Calculations on LaPdGa in Pnma with r2SCAN meta-GGA yield an ω_p of 2.69 eV, a Fermi velocity v_F (rms) of 3.61 ×10⁵ m/s, a ρ_0λ product of 28.0 ×10⁻¹⁶ Ω m², a lowest plasma frequency ω_p of 2.43 eV, an ω_p,max of 2.93 eV and a product of resistivity and electron mean free path along the most favourable axis of 25.4 ×10⁻¹⁶ Ω m².
Calculations on Ra₂CuMn(P₂O₇)₂ in P1 with r2SCAN+U yield an electron density-of-states effective mass of 15 mₑ, an effective conduction band density of states (300 K) of 1.5e+21 cm⁻³, an energy of the next same-spin conduction band above the lowest conduction band of 3.35 eV, a hole DOS mass m_dh of 19 mₑ, a N_v at 300 K of 2.1e+21 cm⁻³ and a ΔE to next VB (same spin) of 0.90 eV.
Calculations on RbKTeO₄ in Ama2 with r2SCAN meta-GGA yield a hole effective mass along the a axis of 4.1 mₑ and a hole effective mass along c of 11 mₑ.
Calculations on YbBiCl₆ in C2 with r2SCAN+rVV10 shifted to the HSE06 gap yield a photon energy at which the direct absorption coefficient reaches 1 μm⁻¹ of 2.87 eV, a calculated onset–gap separation (E_onset − E_gap) of 0.00 eV, a photon energy at which the direct absorption coefficient reaches 10 μm⁻¹ of 2.87 eV, an α_direct at λ = 589 nm of 0.00 per μm and an ideal PCE at 0.5 μm absorber thickness (direct transitions only) of 4.5 %.